Computed values

* Hf3MoC2Si2 [P3m1]: TASK average DOS within approximately ±0.4 eV of the Fermi level 0.266 states/eV per atom
* Nb2MoNi [P4/mmm]: PBEsol stiffness matrix element C13 144.4 GPa, stiffness matrix element C33 329.4 GPa, stiffness matrix element C44 49.96 GPa, ν_VRH 0.366, polycrystalline longitudinal sound velocity 5.681 km/s, polycrystalline shear wave velocity 2.609 km/s
* Mg3ZnAl3Ge2 [P-62m], (10-10) surface, 5.8 Å film: PBEsol specific surface energy 0.95 J m⁻²
* Mn2AsSb [P-6m2]: PBEsol unit cell dimension a 3.732 Å, c-axis length 5.577 Å
* Cs2CuMnCl6 [I4/mmm]: OFR2 maximum local spin moment 4.078 Bohr magnetons
* W2V2S7Se [P3m1], neutral vanadium antisite on the tungsten site (site 2 of 2), 36-atom host supercell: TM average DOS within approximately ±0.4 eV of the Fermi level 0.302 states/eV per atom, spin polarization ratio near the Fermi energy -14.77 %, net spin magnetic moment per cell 5.165 Bohr magnetons, maximum local spin moment 0.830 Bohr magnetons
* GaAl6P4As3 [Imm2], neutral arsenic antisite on the phosphorus site (site 2 of 2), 28 atoms per supercell, pure elements as reference: HSE06 (remark: doubtful: it includes the strain energy of another functional's geometry) defect formation enthalpy ΔHf 0.23 eV
* ordered CuS0.5Te0.5 [I-42d], (110) face, 7.7 Å thick layer: r²SCAN specific surface energy 0.45 J m⁻²
* Hf5Ti2C7 [P-1], neutral titanium antisite on the hafnium site (site 1 of 3), 42 atoms per supercell, pure elements as reference: PET-MAD-S 1.6 (machine-learned potential) defect formation enthalpy ΔHf 0.27 eV
* YPdBC [P4/nmm], (100) face, 7.4 Å thick layer: r²SCAN average nearest-neighbor distance 1.881 Å, distance between the top and bottom atomic planes of the slab 5.745 Å, closest atom–atom distance 1.428 Å
* Mg4IrPtSi2 [P-6m2], (11-20) face, 10.5 Å thick layer: PBEsol specific surface energy 1.37 J m⁻²
* MgY2Ga2 [P4/mbm], neutral yttrium antisite on the gallium site, 30-atom host supercell: HISS average DOS within approximately ±0.4 eV of the Fermi level 0.462 states/eV per atom